HSE06 predicts that monoclinic BiLaLi2Se4 (P2/m) has an atomic volume of 24.9 Å³/atom.